transition-state theory on r2SCAN+rVV10 predicts that one H atom on freestanding h-BN monolayer with a Stone–Thrower–Wales defect (the relaxed defect's two sides differ, and one is called the upper) (remark: not checked against measurements; the atom heals the defect; the atom probably desorbs more easily than it passes; rough, by a factor of ten or more; no tunnelling) has a decadic log of the permeation rate constant (s⁻¹) from the landing site, approach from above, 25 °C of -11.7, a log10 of the prefactor for crossing the barrier through the sheet in s⁻¹ (from where it lands from above, 25 °C) of 12.1, a decadic log of the permeation rate constant (s⁻¹) from the landing site, approach from above, 400 °C of 2.2 and a log10 of the prefactor for crossing the barrier through the sheet in s⁻¹ (from where it lands from above, 400 °C) of 12.8.
transition-state theory on r2SCAN+rVV10 predicts that a single F atom on free-standing graphene with a divacancy whose 4 edge carbons are substituted by O (remark: not checked against measurements; the atom probably desorbs more easily than it passes; rough, by a factor of ten or more; no tunnelling) has a log_10[k(25 °C)/s⁻¹] for crossing the sheet-penetration barrier from the site where it lands of -61.4, a decadic log of the Arrhenius prefactor (s⁻¹) for penetration from where it lands at 25 °C of 12.9, a log_10[k(400 °C)/s⁻¹] for crossing the sheet-penetration barrier from the site where it lands of -20.0 and a decadic log of the Arrhenius prefactor (s⁻¹) for penetration from where it lands at 400 °C of 12.9.